DFT results

interstitial H in amorphous In-Ga-Zn-O with an In:Ga:Zn atomic ratio of 1:1:4 (156-atom cell, configuration 5) was studied in r2SCAN + transition-state theory (remark: a learned potential made the glass; not checked against measurements), where its ratio of proton to deuteron diffusion coefficients at 100 °C equals 1.5, its ratio of proton to deuteron diffusion coefficients at 200 °C equals 1.5 and its ratio of proton to deuteron diffusion coefficients at 300 °C equals 1.4.
a-In-Zn-O (In:Zn = 5:1) containing an H_i defect (174-atom cell, configuration 5) was studied in r2SCAN + transition-state theory (remark: a learned potential made the glass; not checked against measurements), where its ratio of proton to deuteron diffusion coefficients at 200 °C equals 2.0.
interstitial H in amorphous In-W-Zn-O with an In:W:Zn atomic ratio of 3:1:2 (155-atom cell, configuration 5) was studied in r2SCAN + transition-state theory (remark: a learned potential made the glass; not checked against measurements), where its ratio of proton to deuteron diffusion coefficients at 100 °C equals 1.6, its ratio of proton to deuteron diffusion coefficients at 200 °C equals 1.5, its ratio of proton to deuteron diffusion coefficients at 300 °C equals 1.5 and its ratio of proton to deuteron diffusion coefficients at 400 °C equals 1.5.